{"formula": "KCa3SbO6", "sg": "R-3c", "xc": "r2SCAN meta-GGA", "electron mass (in the ab plane) [m_e]": 0.43, "electron mass (along c) [m_e]": 0.45}
{"formula": "double perovskite tricalcium tungstate", "xc": "r2SCAN meta-GGA", "electron mass (along b) [m_e]": 1.1, "electron mass (at 6° from a) [m_e]": 1.3, "electron mass (at 6° from the normal to the ab plane) [m_e]": 2.0}